When a neutral iron vacancy (VFe) in HfFe4Pd (F-43m) (24-atom simulation cell) is calculated with v2-sregTM, the electronic density of states near the Fermi level (within about 0.4 eV) is 0.868 states/eV per atom, the spin polarization ratio near the Fermi energy is -40.30 %, the total spin magnetic moment of the cell is 34.58 Bohr magnetons and the highest spin moment of any atom is 2.501 Bohr magnetons.